According to DFT (r2SCAN), Sr2Au3Ga4Si (P-4m2) has a colour CIELAB (L*) of 81, a colour CIELAB (a*) of 2, a colour CIELAB (b*) of 8 and a colour CIELAB (C*) of 8.
At the DFT (r2SCAN) level, the Sc-Au-Al compound ScAu8Al2 (C2/m) shows a colour CIELAB (L*) of 85, a colour CIELAB (a*) of -1, a colour CIELAB (b*) of 4 and a colour CIELAB (C*) of 4.
At the DFT (r2SCAN) level, the La-Pd-Cu compound La2PdCu2 (C2/m) shows a colour CIELAB (L*) of 75, a colour CIELAB (a*) of 7, a colour CIELAB (b*) of 7 and a colour CIELAB (C*) of 9.
According to DFT (r2SCAN), the La-Sc-Ni compound LaScNi2 (R-3m) has a colour CIELAB (L*) of 81, a colour CIELAB (a*) of 3, a colour CIELAB (b*) of 6 and a colour CIELAB (C*) of 7.
At the DFT (r2SCAN) level, LaNiNb2N4 (lanthanum nickel niobium nitride) (Cmcm) shows a colour CIELAB (L*) of 74, a colour CIELAB (a*) of 0.00, a colour CIELAB (b*) of 1 and a colour CIELAB (C*) of 1.
According to DFT (r2SCAN), the La-Ir-Cu-Sn compound La2IrCu3Sn4 (P-4m2) has a colour CIELAB (L*) of 78, a colour CIELAB (a*) of -1, a colour CIELAB (b*) of 8 and a colour CIELAB (C*) of 8.
According to r²SCAN+rVV10, Zr3TaSe8 (R-3m) has a colour CIELAB (L*) of 71, a colour CIELAB (a*) of -4, a colour CIELAB (b*) of 19 and a colour CIELAB (C*) of 20.
According to DFT (r2SCAN), the Ba-Ag-Zn compound Ba2Ag7Zn2 (C2/m) has a colour CIELAB (L*) of 86, a colour CIELAB (a*) of 0.00, a colour CIELAB (b*) of 7 and a colour CIELAB (C*) of 7.
At the DFT (r2SCAN) level, ScPt3Ga2 (P63/mmc) shows a colour CIELAB (L*) of 69, a colour CIELAB (a*) of 8, a colour CIELAB (b*) of -3 and a colour CIELAB (C*) of 9.
At the DFT (r2SCAN) level, Zr2Ti3S2 (zirconium titanium sulfide) (C2/m) shows a colour CIELAB (L*) of 78, a colour CIELAB (a*) of 1, a colour CIELAB (b*) of 0.00 and a colour CIELAB (C*) of 1.
At the DFT (r2SCAN) level, the La-Ir-Cu-Sn compound La2Ir3CuSn4 (P-4m2) shows a colour CIELAB (L*) of 74, a colour CIELAB (a*) of 3, a colour CIELAB (b*) of 6 and a colour CIELAB (C*) of 6.
At the DFT (r2SCAN) level, SrLaPt2Zn2 (P-3m1) shows a colour CIELAB (L*) of 78, a colour CIELAB (a*) of 4, a colour CIELAB (b*) of 10 and a colour CIELAB (C*) of 11.
At the DFT (r2SCAN) level, Zr3CSe3 (P21/m) shows a colour CIELAB (L*) of 67, a colour CIELAB (a*) of 3, a colour CIELAB (b*) of 5 and a colour CIELAB (C*) of 6.
At the DFT (r2SCAN) level, Pt6Ca2SiB (R-3m) shows a colour CIELAB (L*) of 79, a colour CIELAB (a*) of -1, a colour CIELAB (b*) of 2 and a colour CIELAB (C*) of 2.
According to DFT (r2SCAN), the La-Y-Mg-Au compound LaYMg2Au4 (R-3m) has a colour CIELAB (L*) of 81, a colour CIELAB (a*) of 1, a colour CIELAB (b*) of 17 and a colour CIELAB (C*) of 17.
At the DFT (r2SCAN) level, Ru2Zn6Ge (ruthenium zinc germanide) (C2/m) shows a colour CIELAB (L*) of 75, a colour CIELAB (a*) of -2, a colour CIELAB (b*) of 1 and a colour CIELAB (C*) of 2.
According to DFT (r2SCAN), the Ti-Mo-Pd compound Ti4MoPd (P4/mmm) has a colour CIELAB (L*) of 82, a colour CIELAB (a*) of 0.00, a colour CIELAB (b*) of 6 and a colour CIELAB (C*) of 6.
At the DFT (r2SCAN) level, the Pt-Au compound Pt4Au (R-3m) shows a colour CIELAB (L*) of 88, a colour CIELAB (a*) of 0.00, a colour CIELAB (b*) of 3 and a colour CIELAB (C*) of 3.
According to DFT (r2SCAN), LaPtIn2 (Cmcm) has a colour CIELAB (L*) of 76, a colour CIELAB (a*) of 2, a colour CIELAB (b*) of 9 and a colour CIELAB (C*) of 9.
At the DFT (r2SCAN) level, the Zr-Fe-Rh compound Zr5Fe4Rh (P4/mmm) shows a colour CIELAB (L*) of 76, a colour CIELAB (a*) of 1, a colour CIELAB (b*) of 1 and a colour CIELAB (C*) of 2.
According to DFT (r2SCAN), WRh2Ir (Ama2) has a colour CIELAB (L*) of 83, a colour CIELAB (a*) of 0.00, a colour CIELAB (b*) of -2 and a colour CIELAB (C*) of 2.
According to DFT (r2SCAN), HfPd6Pt (P4/mmm) has a colour CIELAB (L*) of 81, a colour CIELAB (a*) of -3, a colour CIELAB (b*) of -1 and a colour CIELAB (C*) of 3.
At the DFT (r2SCAN) level, RhPtZn (Pm) shows a colour CIELAB (L*) of 85, a colour CIELAB (a*) of 1, a colour CIELAB (b*) of 5 and a colour CIELAB (C*) of 6.
According to DFT (r2SCAN), the Mg-Cu-Au compound MgCu5Au6 (Immm) has a colour CIELAB (L*) of 85, a colour CIELAB (a*) of 5, a colour CIELAB (b*) of 14 and a colour CIELAB (C*) of 15.